Simulation summary

We ran PBEsol on HSE06 geometries on arsenic on the gallium site neighboring boron incorporated on the gallium sublattice in gallium monoarsenide (charge +1, spin 1/2, about Cs symmetry, nucleus: As with 1 B at 2.14 Å and 3 Ga at 2.49 Å, 3.43 Å from the atom with the most spin) (remark: the isotropic part lacks core polarization; in a test radical the isotropic part was over 25% off the all-electron value) and found that its isotropic ⁷⁵As hyperfine coupling a is 84.4 MHz and its axial ⁷⁵As hyperfine coupling b (A∥ = a + 2b) is 4.83 MHz.